DFT results

| crystal | symmetry | case | method | remark | result |
|---|---|---|---|---|---|
| clean monoclinic HfO₂(-111) surface | - | C atom (in C4H10N; bonded to 3 H and C; one of 2 alike) of the adsorbed product of the step SiH2(NEt2)2 → SiH2(NEt2)* + NEt2*, θ = 0.76 nm⁻² | r2SCAN on r2SCAN+rVV10 geometries | the product may have lower forms | Bader charge of C (ground state) 0.03 e; Bader charge of C (with the core hole, counting its charge) -1.08 e; adsorbate's gain of Bader electrons with the core hole (which overstates the charge transfer) 0.17; range of the initial-state C 1s shifts over the like atoms (highest less lowest) 0.07 eV |
| bare C54-phase TiSi₂(001) | - | C atom (bonded to 3 H and C; 3.2 Å above the adsorbate-free surface's top heavy atom; one of 5 alike) of intact adsorbed W(NtBu)2(NMe2)2, θ = 0.64 nm⁻² | r2SCAN on r2SCAN+rVV10 geometries | the thin slab distorts; the surface is metastable, as it has a lower form; partly dissociated, with a bond stretched by over 18%; a bond of the surface opens | Bader charge of C (ground state) -0.04 e; Bader charge of C (with the core hole, counting its charge) -1.12 e; adsorbate's gain of Bader electrons with the core hole (which overstates the charge transfer) 0.54; range of the initial-state C 1s shifts over the like atoms (highest less lowest) 0.50 eV |
| β-Si₃N₄(0001) termination carrying 6.0 NH₂ + 6.0 NH per nm² | - | C atom (in C2H7NSi; bonded to 3 H and N; one of 2 alike) of the adsorbed product of the step N-SiH(NMe2)2* + H → N-SiH(NMe2)* + HNMe2 (earlier: SiH(NMe2)3 binds at N-H and loses NMe2 as HNMe2), θ = 0.67 nm⁻² | r2SCAN on r2SCAN+rVV10 geometries | the product may have lower forms | Bader charge of C (ground state) 0.37 e; Bader charge of C (with the core hole, counting its charge) -0.75 e; adsorbate's gain of Bader electrons with the core hole (which overstates the charge transfer) 0.11 |
| hydroxyl-terminated bixbyite In₂O₃(111) with 3.4 bridging OH groups per square nanometer | - | C atom (in CHO2; bonded to H and 2 O) of the adsorbed product of the step OH* + HCOOH → O2CH* + H2O, θ = 0.56 nm⁻² | r2SCAN on r2SCAN+rVV10 geometries | the product may have lower forms; less sure, as electrons probably drifted into a level that the hole pulls down | Bader charge of C (with the core hole, counting its charge) 0.49 e; adsorbate's gain of Bader electrons with the core hole (which overstates the charge transfer) 0.34 |
| NiSi | Pnma | C migration by the interstitial mechanism, at the highest saddle for diffusion along [100], C next to 2 Ni and 4 Si | DFT-r2SCAN | - | Bader charge of C -2.00 e; Bader volume of C 11.4 Å³ |
| bare amorphous Al2O3 | - | C atom (bonded to 3 H and Ga; one of 2 alike) of intact adsorbed GaMe3, coverage 0.90 per nm² | r2SCAN on r2SCAN+rVV10 geometries | one small patch, and a learned potential made the glass; partly dissociated, with a bond stretched by over 18%; at best metastable, as a reacted form is lower | Bader charge of C (ground state) -0.41 e; Bader charge of C (with the core hole, counting its charge) -1.22 e; adsorbate's gain of Bader electrons with the core hole (which overstates the charge transfer) 0.09; range of the initial-state C 1s shifts over the like atoms (highest less lowest) 0.15 eV |
| bare Ge(100), with buckled dimers (p(2×2)) | - | C atom (bonded to 3 H and S) of intact adsorbed MeSH, coverage 0.78 per nm² | r2SCAN on r2SCAN+rVV10 geometries | less sure, as electrons probably drifted into a level that the hole pulls down | Bader charge of C (with the core hole, counting its charge) -1.10 e; adsorbate's gain of Bader electrons with the core hole (which overstates the charge transfer) 0.34 |
| Ru(0001), with a quarter layer of O in hcp hollows (2×2) | - | C atom (bonded to H, 2 C and Ru; one of 5 alike) of intact adsorbed (benzene)(1,3-cyclohexadiene)ruthenium, coverage 0.99 per nm² | r2SCAN on r2SCAN+rVV10 geometries | partly dissociated, with a bond stretched by over 18%; at best metastable, as a reacted form is lower | Bader charge of C (ground state) -0.04 e; Bader charge of C (with the core hole, counting its charge) -1.23 e; adsorbate's gain of Bader electrons with the core hole (which overstates the charge transfer) 0.73; range of the initial-state C 1s shifts over the like atoms (highest less lowest) 0.49 eV |
| clean Co(0001) | - | C atom (bonded to H and 2 C, and to Co of the surface; one of 4 alike) of intact adsorbed CoCp2, θ = 1.19 nm⁻² | r2SCAN on r2SCAN+rVV10 geometries | partly dissociated, with a bond stretched by over 18%; at best metastable, as a reacted form is lower | Bader charge of C (ground state) -0.15 e; Bader charge of C (with the core hole, counting its charge) -1.26 e; adsorbate's gain of Bader electrons with the core hole (which overstates the charge transfer) 0.80; range of the initial-state C 1s shifts over the like atoms (highest less lowest) 0.22 eV |
| pristine TiN (100) facet | - | C atom (in C2H5Zn; bonded to 2 H, C and Zn) of the adsorbed product of the step ZnEt2 → ZnEt* + Et*, θ = 0.86 nm⁻² | r2SCAN on r2SCAN+rVV10 geometries | the product may have lower forms | Bader charge of C (ground state) -0.37 e; Bader charge of C (with the core hole, counting its charge) -1.13 e; adsorbate's gain of Bader electrons with the core hole (which overstates the charge transfer) 0.62 |
| cubic nickel silicide (NiSi₂) | No. 225 | V_Si–C complex, C adjacent to 4 Si, after one Ni hops from its regular site into the Si vacancy | DFT-r2SCAN | - | Bader charge of C -2.52 e; Bader volume of C 14.6 Å³ |
| α-cristobalite SiO2(101) with 4.9 single silanols per nm² | - | C atom (in C5H5MgO3; bonded to H and 2 C; C-C 1.34 to 1.47 Å) of the adsorbed product of the step O-Mg(C5H5)* + O3 → O-Mg(C5H5O3)* (earlier: MgCp2 binds at O-H and loses Cp as CpH), coverage 0.61 per nm² | r2SCAN on r2SCAN+rVV10 geometries | the product may have lower forms | Bader charge of C (ground state) -0.15 e; Bader charge of C (with the core hole, counting its charge) -1.19 e; adsorbate's gain of Bader electrons with the core hole (which overstates the charge transfer) 0.08 |
| clean CoSi₂(111) surface with Si–Co–Si trilayer termination | - | C atom (bonded to H and 2 C; one of 4 alike) of intact adsorbed ZrCp(NMe2)3, θ = 0.91 nm⁻² | r2SCAN on r2SCAN+rVV10 geometries | partly dissociated, with a bond stretched by over 18% | Bader charge of C (ground state) -0.13 e; range of the initial-state C 1s shifts over the like atoms (highest less lowest) 0.18 eV |
| clean h-La₂O₃(0001) surface | - | C atom (bonded to H, N and C; one of 2 alike) of intact adsorbed pyridine, θ = 0.83 nm⁻² | r2SCAN on r2SCAN+rVV10 geometries | a little less sure, as it converged slowly | Bader charge of C (with the core hole, counting its charge) -0.72 e; adsorbate's gain of Bader electrons with the core hole (which overstates the charge transfer) 0.18 |
| clean Ir(111) | - | C atom (bonded to 3 H and O; one of 4 alike) of intact adsorbed Ti(OMe)4, θ = 0.98 nm⁻² | r2SCAN on r2SCAN+rVV10 geometries | - | Bader charge of C (ground state) 0.47 e; Bader charge of C (with the core hole, counting its charge) -0.56 e; adsorbate's gain of Bader electrons with the core hole (which overstates the charge transfer) 0.55; range of the initial-state C 1s shifts over the like atoms (highest less lowest) 0.27 eV |
| fluorinated bixbyite Y₂O₃(111) at a bridging F coverage of 3.1 nm⁻² | - | C atom (in C5HF6O2; bonded to 3 F and C; C-F 1.33 to 1.35 Å, C-C 1.54 Å) of reacted hexafluoroacetylacetone (enol) (split into C5HF6O2 (on Y) and H (on O)), θ = 0.52 nm⁻² | r2SCAN on r2SCAN+rVV10 geometries | other products may be lower; less sure, as electrons probably drifted into a level that the hole pulls down | Bader charge of C (with the core hole, counting its charge) 0.91 e; adsorbate's gain of Bader electrons with the core hole (which overstates the charge transfer) 0.13 |